Calculated properties

formula & symmetry & system & functional & remark & result \\
\hline
amorphous In-Ga-Zn-O (In:Ga:Zn = 2:1:3) & - & Zn atom (bonded to 4 O; 2.10 Å from the defect) at an O vacancy (charge +2; the missing O was bonded to 1 In, 1 Ga and 2 Zn; nearest metals Zn at 2.1 Å, Zn at 2.1 Å, In at 2.4 Å, Ga at 2.6 Å and In at 3.0 Å) & r2SCAN & not checked against measurements; a learned potential made the glass; without the cell's charged background, about 0.2 eV higher per unit of positive charge; with the core hole its sign may differ & initial-state Zn 1s core-level binding energy shift relative to the Zn average in the defect-free film 0.28 eV; initial-state contribution to the Zn 1s binding energy shift, referenced to the same atom with no defect present 0.34 eV \\
Sr$_3$Ti$_2$O$_7$ in the Ruddlesden-Popper structure & - & (001) film at +2% biaxial strain, space group Fmm2 & r²SCAN+rVV10 & not checked against measurements; functionals give different space groups & VBM O fraction 0.98; Ti character of the CBM 0.91; O character of the CBM 0.06 \\
surface reaction SiCl* + H* → HCl* + Si* on the Cu(111) surface & - & - & harmonic transition-state theory on r²SCAN+rVV10//rev-vdW-DF2 & the same calculation in rev-vdW-DF2 missed its lab check on barriers; only an estimate, as no saddle converged & log10 of the forward rate coefficient in s⁻¹ per surface site at 200 °C, for unit coverages of the reactants -4.7; log10 of the forward rate coefficient in s⁻¹ per surface site at 300 °C, for unit coverages of the reactants -1.6; log10 of the forward rate coefficient in s⁻¹ per surface site at 400 °C, for unit coverages of the reactants 0.7; 300 °C reverse rate constant per site at unit coverages, log10(k/s⁻¹) 11.0 \\
pristine Si$_{0.5}$Ge$_{0.5}$(100) with tilted dimers in a p(2×2) arrangement & - & reaction SiHCl3 → SiHCl2* + Cl*, 1.22 nm² periodic slab model & r²SCAN+rVV10 & this method missed its lab check on barriers; a lower path may exist; one random arrangement of the alloy & E$_{TS}$ − E$_{IS}$, with the adsorbed state as initial state (IS) 0.29 eV; apparent barrier (transition state vs. separated reactants) -0.16 eV \\
Si$_2$H$_6$* -> SiH$_3$SiH$_2$* + H* on IrSi(011) with Si termination, in the b < a < c setting & - & - & harmonic transition-state theory on optB88-vdW//rev-vdW-DF2 & the same calculation in rev-vdW-DF2 missed its lab check on barriers; it probably has a faster way to split & log10 of the forward rate coefficient in s⁻¹ at 200 °C 8.5; log10 of the forward rate coefficient in s⁻¹ at 300 °C 9.0; log10 of the forward rate coefficient in s⁻¹ at 400 °C 9.4; reactive sticking coefficient at 300 °C (log10) -2.6 \\
rhombohedral ZnInGaO$_4$ & R3m & sodium-for-zinc substitution (NaZn), ordered model, q = -1 & r2SCAN & - & d$_{NN}$(Na–O) 2.15 angstrom; k$_{stretch}$(Na–O) for the nearest O 4.2 eV/Å²; distance from Na to each of its 2nd to 4th closest O neighbours 2.20 angstrom; k$_{stretch}$(Na–O) for the 2nd–4th closest O atoms to Na 3.4 eV/Å²; Na–O distance (5th nearest O atom) 2.43 angstrom; spring constant along the line from sodium to the 5th closest oxygen atom 0.3 eV/Å² \\
Al(NMe2)3 adsorbed on α-cristobalite SiO2(101) with 2.4 OSiMe3 and 2.4 OH per nm² & - & molecular adsorption, coverage 0.61 nm⁻² & rev-vdW-DF2//r²SCAN+rVV10 & not checked against measurements; distant slab atoms move, so it may depend on the cell's size; one of several forms of this termination; counts from the monomer, though the vapour can be largely dimers & ΔE$_{ads}$ (negative means binding) -0.79 eV \\
4H-SiC & - & nitrogen-for-carbon substitution neighboring a phosphorus-for-silicon substitution (NC–PSi), most favourable atomic arrangement for each defect charge & r2SCAN & the pair may not be bound; not checked against measurements & transition level ε(2+/0) measured from the VBM 1.61 eV; linear pressure coefficient of ε(+2/0) − E$_{VBM}$ 15 meV/GPa; pressure coefficient of E$_C$ − ε(+2/0) -13 meV/GPa \\
thermal ALD of Ir on Ir(111) from IrCl(CO)3, then NH3, then H2 & - & doses: 10 Pa for 2 s then 100 Pa for 10 s then 100 Pa for 10 s, with 5 s purges & a mean-field microkinetic model on RPBE//rev-vdW-DF2 (worse than guessing on published processes) & this model missed its lab check; the model has no sink for the precursor's carbon, so any that stays limits growth; no sign that the precursor is stable & T$_{max}$ of the ALD window (temperature scan from 50 to 400 °C) 225 °C \\
Ca-doped BaTiO$_3$ perovskite (3 Ca replacing Ba per 8 f.u.) & - & one SQS realization, cell and positions fully optimized at 0 GPa, Pmm2, axes a$_{pc}$ ≤ b$_{pc}$ ≤ c$_{pc}$ & r²SCAN+rVV10 & not checked against measurements & a-axis length 3.905 angstrom; lattice parameter b 3.908 angstrom; c lattice parameter 4.050 angstrom; cell volume divided by the number of formula units 61.81 Å^3 \\
orthorhombic Mo$_2$NiB$_2$ & Immm & r²SCAN geometry, a < b < c setting & r2SCAN & - & ⟨v$_F$⟩ 3.93 ×10⁵ m/s \\
a-Al$_2$O$_3$ (7.2 OH/nm²) & - & reaction C5H9O2* + H* → tBuCOOH at a full inhibitor layer of pivalic acid (bound by tBuCOOH + OH* → C5H9O2* + H2O; 3.6 per nm²), 1.11 nm² periodic slab model & rev-vdW-DF2//r²SCAN+rVV10 & r2SCAN+rVV10 missed its lab check on layers' densities and losses; one patch of a glass that a learned potential made; the slab has a lower form & E$_a$ 0.87 eV; reaction energy before product desorption 0.42 eV; reaction energy with products at infinite separation 1.41 eV; gaseous product desorption energy 0.99 eV \\
gas-phase dissociative electron attachment e⁻ + SiMe3(CF3) → SiMe2(CF3)⁻ + CH3 & - & - & ωB97M-V//ωB97X-D3(BJ) & not checked against measurements & thermochemical threshold E$_{th}$(0 K) 2.28 eV \\
β-Ga$_2$O$_3$ & - & aluminum-for-gallium substitution neighboring a gallium interstitial (Al$_\text{Ga}$–Ga$_\text{i}$), charge +3, on the Ga site with 4 O at 1.84 to 1.87 Å, atom: O with 1 Al at 1.84 Å and 3 Ga at 1.85 to 2.16 Å, 1.7 Å from the defect & HSE06 ΔSCF on r²SCAN geometries & such values missed their lab check & O 1s binding energy shift with respect to the corresponding site in the pristine bulk 1.73 eV; O 1s core-level binding energy shift relative to the average over O sites in the perfect crystal 1.83 eV \\
anatase TiO2 with 1 Er for Ti and 1 interstitial H in 8 formula units & - & lowest arrangement found, stress-free, space group Cm, the ideal anatase cell's axes a ≤ b & PBEsol on r²SCAN+rVV10 geometries & not checked against measurements & average BEC of O along a -2.91 e; mean Born effective charge Z*$_{bb}$ of O -3.06 e; mean oxygen Born dynamical charge along c -2.68 e; average BEC of H along a 0.35 e; mean Born effective charge Z*$_{bb}$ of H 0.77 e; mean hydrogen Born dynamical charge along c 0.39 e \\
dimerized Si(100) (2×1) carrying 3.4 F atoms/nm² on former Cl sites of an adlayer of one Cl per dimer atom & - & recoil ejection of F from the surface, PKA: F with 1 F–Si bond to the surface, depth from topmost atom: 0.42 Å, direction: outward normal, cell: 1.18 nm², temperature: 0 K & r²SCAN molecular dynamics & not checked against measurements & estimated residual outward kinetic energy of F after escape, for a recoil energy of 6.889 eV 0.22 eV; estimated residual outward kinetic energy of F after escape, for a recoil energy of 8.351 eV 1.94 eV \\
gas-phase dissociative ionization e⁻ + InMe2(OH) → InMe2⁺ + OH + 2 e⁻ & - & - & PBE0-D3(BJ)//ωB97X-D3(BJ) & not checked against measurements & thermochemical threshold E$_{th}$(0 K) 9.64 eV \\
monoclinic HfZrO$_4$ & Pc & nitrogen-for-oxygen substitution neighboring a tungsten-for-hafnium substitution (NO–WHf), polar orthorhombic phase, Hf and Zr in alternate (001) planes, charge +1, on the O site with 2 Hf at 2.04 to 2.13 Å and 1 Zr at 2.17 Å, atom: Hf with 6 O at 2.03 to 2.24 Å and 1 N at 2.30 Å, 2.3 Å from the defect & r²SCAN ΔSCF & such values missed their lab check, which had only other elements; the frozen core may make Hf's shifts 10 to 20% too large & ΔE$_B$(Hf 4f) relative to the perfect crystal 0.13 eV; initial-state component of the hafnium 4f XPS chemical shift, referenced to the defect-free host 0.19 eV; ΔE$_B$(Hf 4f) due to final-state effects (vs. the pristine host) -0.06 eV \\
amorphous In-Ga-Zn oxide (In:Ga:Zn = 1:1:2) & - & O atom (bonded to 1 In, 1 Ga and 2 Zn; 2.68 Å from the defect) at an O vacancy holding one H (charge -1; as H on metal; the missing O was bonded to 1 In and 2 Zn; nearest metals Zn at 1.6 Å, Zn at 1.9 Å, In at 2.0 Å, Zn at 3.0 Å and Zn at 3.1 Å) & r2SCAN & such values missed their lab check; a learned potential made the glass; it may ionize in a larger cell; metals trap two of the electrons, and in HSE06 such forms are almost never as stable as charge +1 & oxygen-17 quadrupolar coupling C_Q 2.30 MHz; quadrupole asymmetry parameter η 0.53 \\
Ru(cyclo[C(CH2CH3)CCHCHCH])(EtCp) adsorbed on Ru(10-15) & - & - & optB88-vdW//rev-vdW-DF2 & the same calculation in rev-vdW-DF2 missed its lab check & formation energy (reference species: Ru(s), CH$_4$(g), H$_2$(g)) 9.54 eV \\
gaseous CuCl(CO)⁻ & - & doublet, anion of: carbonylchlorocopper & ωB97X-D3(BJ) & - & zero-point energy correction 0.183 eV \\
the aqueous oxidation of the Ge-Si bond of Ge(OH)3-SiH3 (a cluster model of SiGe) by peracetic acid & - & 3 further explicit waters, etchant at 1 mol/L, multistep oxidation & PBE0-D3(BJ)/SMD//B3LYP-D4 & this method missed its lab check & Gibbs free energy of the reactant complex relative to the separated reactants at 25 °C 17.2 kJ mol⁻¹; ΔG‡(TS1) relative to separated reactants (Si–O formation + 2 H transfers, 25 °C) 69.2 kJ mol⁻¹; Gibbs free energy of the first intermediate (bond intact) relative to the separated reactants at 25 °C 66.0 kJ mol⁻¹; G(TS2) − G(separated reactants) for H transfer at 25 °C 67.5 kJ mol⁻¹; Gibbs energy of the second intermediate relative to the separated reactants (with the bond whole, 25 °C) 70.7 kJ/mol; Gibbs energy of the third intermediate relative to the separated reactants (with the bond broken and nothing in its place, 25 °C) 20.9 kJ/mol \\
hydroxylated monoclinic HfO2(-111), with 2.3 terminal OH and 2.3 bridging OH per nm² & - & surface Hf atom (bonded to 6 O, and to O of the adsorbate; 1.8 Å below the adsorbate-free surface's top heavy atom) beside intact adsorbed MeOH, coverage 0.76 per nm² & PBEsol ΔSCF on r²SCAN+rVV10 geometries & its lab check passed, but had no case like this; less sure for a transition metal in a compound & Hf 4f7/2 binding energy shift relative to the substrate peak 0.16 eV \\
Ga-substituted wurtzite Al$_{0.75}$Sc$_{0.25}$N (25% cation-site substitution) & - & zero external stress, random alloy modelled by one Al$_{24}$Sc$_{12}$Ga$_{12}$N$_{48}$ SQS & r²SCAN+rVV10 & - & density 4.061 g/cm³; effective IR-active phonon frequency for E ⊥ c 596 cm-1; c-axis effective polar phonon wavenumber 509 cm-1 \\